DFT results

r2SCAN + SOC predicts that C24H20N2O6 (P-1) has a spin-splitting energy ΔE (VB) of 0.00 meV, a spin-splitting coefficient αVB of 0.00 eV Å, a spin splitting ΔCB of 0.00 meV and a conduction-band spin-splitting coefficient α of 0.00 eV Å. r2SCAN + SOC predicts that TlIn(SeO4)2 (C2/m, monoclinic) has a spin-splitting energy ΔE (VB) of 0.00 meV, a spin-splitting coefficient αVB of 0.00 eV Å, a spin splitting ΔCB of 0.00 meV and a conduction-band spin-splitting coefficient α of 0.00 eV Å. r2SCAN + SOC gives Na2Sr2US6 (C2/m, monoclinic) a spin-splitting energy ΔE (VB) of 0.00 meV, a spin-splitting coefficient αVB of 0.00 eV Å, a spin splitting ΔCB of 0.00 meV and a conduction-band spin-splitting coefficient α of 0.00 eV Å. r2SCAN + SOC predicts that PbN2Cl2 (C2/m, monoclinic) has a spin-splitting energy ΔE (VB) of 0.00 meV, a spin-splitting coefficient αVB of 0.00 eV Å, a spin splitting ΔCB of 0.00 meV and a conduction-band spin-splitting coefficient α of 0.00 eV Å. r2SCAN + SOC gives CsAg2TaS4 (Ama2, orthorhombic) a spin-splitting energy ΔE (VB) of 24 meV, a spin splitting ΔCB of 46 meV and a conduction-band spin-splitting coefficient α of 0.19 eV Å. r2SCAN + SOC gives PbAlSbO6 (P-31c, trigonal) a spin-splitting energy ΔE (VB) of 0.00 meV, a spin-splitting coefficient αVB of 0.00 eV Å, a spin splitting ΔCB of 0.00 meV and a conduction-band spin-splitting coefficient α of 0.00 eV Å. r2SCAN + SOC gives C12H17N3O7 (P-1, triclinic) a spin-splitting energy ΔE (VB) of 0.00 meV, a spin-splitting coefficient αVB of 0.00 eV Å, a spin splitting ΔCB of 0.00 meV and a conduction-band spin-splitting coefficient α of 0.00 eV Å. r2SCAN + SOC predicts that NaTl4Br5 (Immm, orthorhombic) has a spin-splitting energy ΔE (VB) of 0.00 meV, a spin-splitting coefficient αVB of 0.00 eV Å, a spin splitting ΔCB of 0.00 meV and a conduction-band spin-splitting coefficient α of 0.00 eV Å. r2SCAN + SOC predicts that Ca2FeH6 (dicalcium iron hexahydride) (Fm-3m, cubic) has a spin-splitting energy ΔE (VB) of 0.00 meV, a spin-splitting coefficient αVB of 0.00 eV Å, a spin splitting ΔCB of 0.00 meV and a conduction-band spin-splitting coefficient α of 0.00 eV Å. r2SCAN + SOC predicts that C14H28N2O8 (P-1, triclinic) has a spin-splitting energy ΔE (VB) of 0.00 meV, a spin-splitting coefficient αVB of 0.00 eV Å, a spin splitting ΔCB of 0.00 meV and a conduction-band spin-splitting coefficient α of 0.00 eV Å. r2SCAN + SOC gives Cs3Ir2H9 (P63/mmc) a spin-splitting energy ΔE (VB) of 0.00 meV, a spin-splitting coefficient αVB of 0.00 eV Å, a spin splitting ΔCB of 0.00 meV and a conduction-band spin-splitting coefficient α of 0.00 eV Å. r2SCAN + SOC predicts that C11H15NO2 (P2_1, monoclinic) has a spin-splitting energy ΔE (VB) of 0.00 meV and a spin splitting ΔCB of 0.00 meV.